{"compound": "WAlSeS3", "space_group": "Amm2", "method": "DFT-PBEsol", "atomic volume [A^3/atom]": 19.3}